DFT results

crystal, symmetry, system, functional, remark, result
Y2Si3Ge3, "C2/m, No. 12", -, DFT (PBEsol), -, volume 19.2 Å³/atom
Ti3Sn, Cmcm, "(010) surface, 5.2 Å film", r2SCAN meta-GGA, -, density of states within about 0.2 eV of the Fermi level 1.783 states/eV per atom
MgIrP, P-62m, "As substituting for P (next to 3 Ir and 6 Mg), 11.1% As", optPBE-vdW, -, density of states within about 0.4 eV of the Fermi level 0.290 states/eV per atom
Sc2RuCo, Fm-3m, "(110) surface, 4.4 Å film", r2SCAN meta-GGA, -, work function 3.46 eV
2H-BaNiO3, "P63/mmc, No. 194", -, PBEsol+U, -, calculated widest gap near the Fermi level 1.628 eV; calculated gap between filled and empty levels 1.628 eV
GaAlS3, -, "neutral S vacancy (next to 3 Al and 1 Ga) in a sheet, 20-atom cell", r2SCAN meta-GGA, -, calculated widest gap near the Fermi level 2.598 eV; calculated gap between filled and empty levels 2.598 eV
Sc3Zr, -, "(0001) slab, about 8 Å thick", MGGAC, -, work function 4.02 eV
In3Al4N7, "Imm2, No. 44", "neutral vacant N site (next to 3 Al and 1 In), 28-atom cell", DFT (PBEsol), doubtful, net spin moment of the cell 0.310 μB; largest spin moment on one atom 0.011 μB
LaAuN(100), "P4/nmm, No. 129", 9.1 Å film, DFT (PBEsol), -, surface energy 1.35 J/m2
InSnSe3, "P-1, No. 2", -, DFT (PBEsol), -, volume 27.4 Å³/atom
Ga6NP3As2, "P1, No. 1", "Te substitutional on P (site 1 of 3), 1 in 6", r2SCAN meta-GGA, -, lattice constant a 3.879 Å; lattice constant b 6.640 Å; lattice constant c 10.18 Å; mean distance from the doped site to its 4 nearest neighbours 2.661 Å; change in volume per atom 4.112 %
TaNbMo2P4, "P3m1, No. 156", "Cl substitutional on P (site 3 of 8), 12.5% Cl", TPSS, -, density of states within about 0.4 eV of the Fermi level 0.464 states/eV per atom